With HSE06+D3, we obtain for PSeF3 (space group No. 31) (at 8 gigapascals) a calculated smallest direct gap of 4.927 eV and a hole mass (harmonic mean over directions) of 0.994 m_e.
Calculations on Cd5ZnS2Te4 (space group No. 8) with MN15 yield a calculated smallest direct gap of 2.319 eV.
With HSE06@PBE, we obtain for GaAl5P4As2 (space group No. 8) a calculated smallest direct gap of 2.300 eV.
With r2SCANh, we obtain for Ga3AlTeSe3 (space group P3m1) (at 4 GPa) a calculated smallest direct gap of 1.645 eV.